A surface Ti atom (bonded to 5 N, and to Cl of the adsorbate; 0.1 Å below the adsorbate-free surface's top heavy atom; one of 3 alike) beside intact adsorbed Si(nPr)Cl3 on bare (100) face of TiN (coverage = 0.86/nm2) was studied in r²SCAN ΔSCF on r²SCAN+rVV10 geometries (remark: its lab check passed, but had no case like this; its calibration, in a metal, may not carry over; at best metastable, as a reacted form is lower; a bond of the surface opens), where its EB(Ti 2p3/2) (EF = 0, calibrated to one experimental line) equals 454.82 eV.
A surface Ti atom (bonded to 8 Si, and to F of the adsorbate; 0.2 Å above the adsorbate-free surface's top heavy atom) beside reacted octafluorocyclobutane (split into F (on Ti), C4F5 (on Ti) and 2 × F (on Si and Ti)) on TiSi2(001) (Strukturbericht C54, clean surface) (coverage = 0.64/nm2) was studied in r²SCAN ΔSCF on r²SCAN+rVV10 geometries (remark: its lab check passed, but had no case like this; the thin slab distorts; the surface is metastable, as it has a lower form; its calibration, in a metal, may not carry over; other products may be lower), where its EB(Ti 2p3/2) (EF = 0, calibrated to one experimental line) equals 454.44 eV.